Simulation summary

We ran MEAM (force field) on tetragonal CrNi4 (I4/m) and found that its average volume per atom is 11.1 Å^3/atom.

We ran r²SCAN on rhombohedral Zr2GaB (R-3m) and found that its average volume per atom is 17.7 Å^3/atom.

When Ga4BP5 (R3m) (at 6 GPa) is calculated with HSE, the average volume per atom is 17.6 Å^3/atom.

We ran PET-OMat-S+D3(BJ) (machine-learned potential) on monoclinic TaNb3As2P2 (Cm) (biaxially strained by +1.5% in the (001) plane) and found that its average volume per atom is 16.7 Å^3/atom.

When BeSnPSb (Cc) is calculated with vdW-DF2, the average volume per atom is 25.8 Å^3/atom.

We ran DFT-LDA on tetragonal CaO2 (I4/mmm) (under 4 GPa pressure) and found that its average volume per atom is 10.8 Å^3/atom.

When CuAu6In2 (C2/m) is calculated with SevenNet-l3i5 (machine-learned potential), the average volume per atom is 18.4 Å^3/atom.

We ran r²SCAN on tetragonal HfPd2In (P4/mmm) and found that its average volume per atom is 18.1 Å^3/atom.

When tetragonal ScZr4TiGe4 (P4/m) is calculated with HISS+SOC, the average volume per atom is 18.7 Å^3/atom.

When Au2Al3 (P-3m1) is calculated with PET-OMAD-S (machine-learned potential), the average volume per atom is 17.6 Å^3/atom.

When W2CoIrSi2 (R-3m) is calculated with r²SCAN, the average volume per atom is 15.9 Å^3/atom.

We ran GGA-PBEsol on rhombohedral Sr2RuRhO6 (R-3) and found that its average volume per atom is 11.9 Å^3/atom.

When cubic Cs2LiIrO6 (Fm-3m) is calculated with MACE-MPA-0 (machine-learned potential), the average volume per atom is 16.5 Å^3/atom.

When trigonal Ni2Ag2In5Bi (P3m1) (biaxially strained by -1.5% in the (0001) plane) is calculated with r2SCAN+rVV10, the average volume per atom is 20.5 Å^3/atom.

We ran vdW-DF3-opt2 on Cr2C (I4/mcm) and found that its average volume per atom is 8.9 Å^3/atom.

We ran PET-OMAD-S+D3(BJ) (machine-learned potential) on Hg7Se5Te2 (R3m) (+1.5% biaxial strain in the (0001) plane) and found that its average volume per atom is 29.9 Å^3/atom.